{"compound": "Hf-Ti-Rh-In compound Hf5TiRh8In2", "space_group": "P2/m, #10", "system": "biaxial ε∥ = -2.4%, (100) plane", "method": "HISS", "density of states N(E) averaged over approximately EF ± 0.4 eV [states/eV per atom]": 0.426}
{"compound": "Ti7In4", "space_group": "R-3m", "method": "PBEsol", "density of states N(E) averaged over approximately EF ± 0.4 eV [states/eV per atom]": 1.351, "spin polarisation in the vicinity of the Fermi level [%]": -1.07}
{"compound": "scandium chromium oxide ScCrO4", "space_group": "I41/amd, #141", "system": "initial structure Fddd", "method": "PBEsol", "density of states N(E) averaged over approximately EF ± 0.4 eV [states/eV per atom]": 0.407, "spin polarisation in the vicinity of the Fermi level [%]": 89.28, "relative total energy (I41/amd phase taken as zero) [meV atom⁻¹]": 0.000}
{"compound": "Ni-Ag-Cu-In compound Ni2AgCuIn8", "space_group": "P422, #89", "method": "HSE12+SOC", "density of states N(E) averaged over approximately EF ± 0.4 eV [states/eV per atom]": 0.337}
{"compound": "Nb2CN", "space_group": "P-3m1, #164", "system": "biaxial ε∥ = -0.75%, (10-10) plane", "method": "rev-vdW-DF2", "density of states N(E) averaged over approximately EF ± 0.4 eV [states/eV per atom]": 0.396}
{"compound": "In6AsSb5", "space_group": "Pmmm, #47", "method": "PBEsol", "density of states N(E) averaged over approximately EF ± 0.4 eV [states/eV per atom]": 0.504}
{"compound": "C8H6N2O2Te4", "space_group": "P-1, #2", "system": "biaxial ε∥ = -3%, (010) plane", "method": "LDA", "density of states N(E) averaged over approximately EF ± 0.4 eV [states/eV per atom]": 0.095}
{"compound": "Co-Ru-Sn compound CoRu5Sn6", "space_group": "C2/m, #12", "method": "BEEF-vdW", "density of states N(E) averaged over approximately EF ± 0.4 eV [states/eV per atom]": 1.016, "spin polarisation in the vicinity of the Fermi level [%]": -31.35, "maximum atom-resolved spin moment [μB]": 1.338}
{"compound": "Nb4Ru4CN3", "space_group": "Amm2", "method": "r2SCAN", "density of states N(E) averaged over approximately EF ± 0.4 eV [states/eV per atom]": 0.591, "E − E(I4mm ordering) [meV atom⁻¹]": -4.492}
{"compound": "Pt8SbP2", "space_group": "C2/m, #12", "method": "HSE06", "density of states N(E) averaged over approximately EF ± 0.4 eV [states/eV per atom]": 0.305}
{"compound": "C14H10N4Se4", "space_group": "P-1, #2", "method": "HSE06+D3(BJ)", "density of states N(E) averaged over approximately EF ± 0.4 eV [states/eV per atom]": 0.109}
{"compound": "sodium lutetium telluride NaLuTe2", "space_group": "P-6m2, #187", "method": "mTASK", "density of states N(E) averaged over approximately EF ± 0.4 eV [states/eV per atom]": 0.373}